Calculated properties

Calculations on Nb-O bond breaking by HCl(aq) in Nb2O5 modeled as a NbO(OH)2-ONbO(OH)2 cluster (3 further explicit waters, etchant at 1 mol/L, its parts already together, a path on which the metal first binds the new group) with ωB97M-V/SMD//B3LYP-D4 (remark: this method missed its lab check; includes the metal's uptake of water; the metal may hold too few waters; forms with a further bridge, which can be much lower, were left out) yield a TS1 electronic energy relative to the free reactants (Nb-Cl bond forms) of -98.7 kJ mol⁻¹, an electronic energy of the intermediate (bond intact, new non-water ligand on the metal) relative to separated reactants of -130.5 kJ mol⁻¹, an electronic energy of TS2 (Nb-O bond cleavage) relative to the separated reactants of -86.9 kJ mol⁻¹ and an electronic energy of the post-reaction complex with respect to the separated reactants of -96.9 kJ mol⁻¹.

With ωB97M-V/SMD//B3LYP-D4, we obtain for F⁻ cleavage of Si-C in SiF3-CH2Cl(aq), a cluster model of a low-κ film as made or after plasma (3 further explicit waters, etchant at 1 mol/L, associative path) (remark: this method missed its lab check; no saddle was found, so a constrained structure stands in for it) a TS1 electronic energy relative to the free reactants (Si-F bond forms) of -27.0 kJ mol⁻¹.